Calculated properties

compound & symmetry & case & theory & remark & result \\
\hline
non-crystalline In–Ga–Zn oxide with [In]:[Ga]:[Zn] = 1:4:1 & - & O atom (bonded to 3 Ga; 2.33 Å from the defect) at interstitial H (charge -1; as H on metal; nearest metals Ga at 1.8 Å, In at 1.9 Å, Ga at 2.2 Å, Ga at 3.2 Å and Ga at 3.3 Å) & DFT (r2SCAN) & not checked against measurements; a learned potential made the glass; usually not the lowest form at this charge; includes a lasting rearrangement of the glass; without the cell's charged background, about 0.2 eV higher per unit of positive charge; with the core hole its sign may differ & initial-state O 1s core-level shift (CLS) from the mean O binding energy in the defect-free film 0.17 eV; defect-induced initial-state shift in the O 1s binding energy of the same atom -0.40 eV \\
polar orthorhombic HfO$_{2}$ & Pca2$_{1}$ & Zr$_{Hf}$–Si$_{Hf}$ center, charge -1, spin 1/2, about C1 symmetry, nucleus: O with 3 Hf at 2.08 to 2.14 Å, 2.61 Å from the atom with the most spin & r2SCAN on HSE06 geometries & the electron may be partly the host's own & ¹⁷O C$_{Q}$ -1.22 MHz; ∫(ρ↑ − ρ↓) dV over the atom's Voronoi cell 0.049 electrons \\
4H-SiC & - & Si$_{C}$–B$_{C}$ center, 4H polytype, charge 0, spin 1/2, on the quasi-cubic site of C and the quasi-cubic site of C, about C1 symmetry, nucleus: B with 4 Si at 1.92 to 1.98 Å, part of the defect and with the most spin & r2SCAN on HSE06 geometries & in a test radical the isotropic part was over 25% off the all-electron value & ¹¹B Fermi contact term A$_{iso}$ 35.1 MHz; ¹¹B anisotropic hyperfine constant b (A∥ = a + 2b) 16.3 MHz \\
Hf at the coincidence interface of Cu(111) with cubic (3C) SiC(111) terminated by Si & - & 1 solute per 0.72 nm², 13:9 surface unit cell match, twist angle 13.9°, SiC strain -1.4% and -1.4% & RPBE & the same calculation in r2SCAN missed its lab check; an idealized interface, with no sites tried inside the SiC; the conductor would break within itself first & free-surface minus interface segregation energy per solute atom (Rice-Wang, negative = embrittling), with the solute on the Cu fracture surface 0.68 eV \\
thermal ALD of CuAl2 on Al-terminated θ-CuAl2(001) from [CuI]3, then Al(CH3)2Cl, then H2 & - & doses: 10 Pa for 2 s then 100 Pa for 10 s then 100 Pa for 10 s, with 5 s purges & a mean-field microkinetic model on r2SCAN+rVV10//rev-vdW-DF2 (worse than guessing on published processes) & this model missed its lab check; growth may be false or begin too cold, as the functionals may put it too far downhill; growth from the precursor alone may be false; saturation is unsure, as dense layers rebuild the surface; unlimited, CVD-like growth from an endless supply of gas, with solid C favoured; the co-reactant alone keeps depositing its own metal & net areal density of Al atoms added per cycle at 400 °C 93 atoms/nm²; net areal density of Cu atoms added per cycle at 400 °C 38 atoms/nm² \\
non-crystalline In–Ga–Zn oxide with [In]:[Ga]:[Zn] = 1:2:1 & - & O atom (bonded to 1 In and 2 Ga; 3.63 Å from the defect) at an O vacancy holding one H (charge -1; as H on metal; the missing O was bonded to 1 In, 1 Ga and 1 Zn; nearest metals Zn at 1.7 Å, Ga at 1.9 Å, In at 2.6 Å, Ga at 3.0 Å and Ga at 3.4 Å) & LAK on r2SCAN geometries & such values missed their lab check; a learned potential made the glass; it may ionize in a larger cell; metals trap two of the electrons, and in HSE06 such forms are almost never as stable as charge +1 & ¹⁷O NMR quadrupolar coupling parameter C_Q 4.95 MHz \\
reaction Rh(EtCp)(cod)* → Rh(cyclo[CCH2CH2CHCHCH2CH2CH])(EtCp)* + H* on Rh(211) precovered with 7.9 NH per nm² & - & 1.78 nm² cell, cod: 1,5-cyclooctadiene & harmonic transition-state theory on optB88-vdW//rev-vdW-DF2 & the same calculation in rev-vdW-DF2 missed its lab check on clean surfaces' barriers; any barrier to entering the layer is left out; may be too fast, as any rise to the separated fragments isn't counted & log10 γ (reaction probability per gas-phase collision with the surface, no blocking by the layer, 300 °C) -0.7 \\
second transition state in the aqueous oxidation of the Si-Si bond of Si(SiH$_{3}$)F$_{2}$-SiH$_{3}$ (a cluster model of silicon) by H$_{2}$O$_{2}$ & - & 4 further explicit waters, etchant at 1 mol/L, multistep oxidation; at this point: Si-O forms, Si-Si breaks, O-O breaks and H transfer & B3LYP-D4/C-PCM & - & silicon–silicon separation along the bond to the leaving group 2.454 Å; imaginary frequency magnitude 356 cm-1 \\